PBEsol+DMFT predicts that MnBi2 [Pnnm] (on the lattice of MnSb2) has a max. long-lived d moment (PM state) of 1.744 μB, a maximum instantaneous local moment of a d shell of 2.466 μB and a quasiparticle mass renormalization of 3.663.

MVS gives the strontium iron copper oxide Sr$_2$FeCuO$_6$ [R$\bar{3}$] a net magnetization of 0.42 μ_B/atom.

r2SCAN meta-GGA gives In$_2$Al$_2$N$_3$Sb [C2] a volume per atom of 16.3 Å3/atom.

MS-PBEl gives Lu$_2$AsBi [R$\bar{3}$m] a volume per atom of 25.7 Å3/atom.

LAK predicts that B2 CoGa [Pm$\bar{3}$m] has a DOS within ~0.2 eV of E$_F$ of 0.585 states/eV per atom and an average Fermi velocity of 2.430 10⁵ m/s.

r2SCAN meta-GGA predicts that the scandium nickel silicide Sc$_2$Ni$_2$Si [Immm] ((001)-plane biaxial strain: -2.25%, cell clamped out of plane) has a ⟨d$_{NN}$⟩ of 2.447 angstrom, a shortest center-to-vertex distance in the Ni coordination polyhedron of 2.289 angstrom and a maximum first-shell bond length around nickel of 2.729 angstrom.

HSE06 hybrid DFT gives the V-Ga compound VGa [Cmcm] (+1.5% (001) biaxial strain) a theoretical electronic band gap of 0.00 eV. When unstrained VGa (phase not stated) is measured, the band gap is 0 eV (a metal, no gap).

rMS-RPBEl predicts that the Ta-Nb-Pd compound TaNbPd$_2$ [P4/mmm] has a formation energy from the elements of -0.35 eV per atom.